Calculated properties

baddeleyite (ZrO2), silicon-on-zirconium substitution neighboring a silicon-on-zirconium substitution (Si_Zr–Si_Zr), charge -1, spin 1/2, about C1 symmetry, nucleus: Zr with 7 O at 2.02 to 2.29 Å, 3.26 Å from the atom with the most spin / PBEsol on HSE06 geometries (remark: hardly checked against measurements for such a metal; this charge is never the stable one; much of the isotropic part may be the PAW potential's error; the isotropic part is numerically unsure by about 3 MHz; the orbital term is left out, and may be large; the isotropic part lacks core polarization) / a_iso(⁹¹Zr): 14.4 MHz
HfZrO4 (No. 7), lanthanum-on-zirconium substitution neighboring hydrogen in an interstitial position (La_Zr–H_i), polar orthorhombic phase, Hf and Zr in alternate (001) planes, charge -1, spin 1/2, about C1 symmetry, nucleus: Zr with 7 O at 2.12 to 2.38 Å and 1 H at 2.43 Å, with the most spin / HSE06 (remark: hardly checked against measurements for such a metal; this charge is never the stable one; much of the isotropic part may be the PAW potential's error; the isotropic part is numerically unsure by about 3 MHz; the orbital term is left out, and may be large; the isotropic part lacks core polarization) / a_iso(⁹¹Zr): 80.8 MHz